Task: estimate the LAK result for AgInPCl (space group P3m1) (remark: doubtful: it includes the strain energy of another functional's geometry).
Answer: E_form -0.64 eV atom⁻¹

Q: What does revPBE+D3 give for In2Sb2SeTe5 (space group Cm) (remark: doubtful: it includes the strain energy of another functional's geometry)?
A: The E_form is -0.26 eV atom⁻¹.

Task: estimate the PBE+U result for LiCuV2O6 (space group C2/c).
Answer: E_form -2.15 eV atom⁻¹

Q: What does PBE give for TaSiC2 (space group P-4m2)?
A: The E_form is 0.18 eV atom⁻¹.

Task: estimate the PBEsol result for CsAgF2 (space group P4/mmm).
Answer: E_form -1.55 eV atom⁻¹

Task: estimate the r2SCAN result for SnPbGe2 (space group Pmm2) (remark: doubtful: it includes the strain energy of another functional's geometry).
Answer: E_form 0.37 eV atom⁻¹

Task: estimate the r2SCAN result for ordered LiIn0.5Al0.5Se2 (space group I-4) (remark: doubtful: it includes the strain energy of another functional's geometry).
Answer: E_form -1.17 eV atom⁻¹

Q: What does PBEsol give for ordered Ba0.5Ca0.5CdO2 (space group P4/mmm)?
A: The E_form is -1.75 eV atom⁻¹.

Q: What does PBE+D3(BJ) give for SnMgO2 (space group P4/nmm)?
A: The E_form is -1.89 eV atom⁻¹.

Q: What does PW91 give for In2GaAl3P6 (space group Cm) (remark: doubtful: it includes the strain energy of another functional's geometry)?
A: The E_form is -0.46 eV atom⁻¹.

Task: estimate the SevenNet-0 (machine-learned potential) result for KCuMnN2 (space group P-4m2).
Answer: E_form -0.08 eV atom⁻¹

Q: What does PBE give for ordered AgInSe0.5Te1.5 (space group C2) (remark: doubtful: it includes the strain energy of another functional's geometry)?
A: The E_form is -0.30 eV atom⁻¹.

Task: estimate the PBE+U result for Zn2Cr3CoO8 (space group C2/m).
Answer: E_form -2.07 eV atom⁻¹

Task: estimate the PBE+D3(BJ) result for MgZn3O4 (space group R-3m) (remark: doubtful: it includes the strain energy of another functional's geometry).
Answer: E_form -1.70 eV atom⁻¹

Q: What does PBEsol give for GeBi2S2Te2 (space group Imm2)?
A: The E_form is -0.13 eV atom⁻¹.

Task: estimate the r2SCAN result for W3FeB8 (space group P3m1) (remark: doubtful: it includes the strain energy of another functional's geometry).
Answer: E_form -0.28 eV atom⁻¹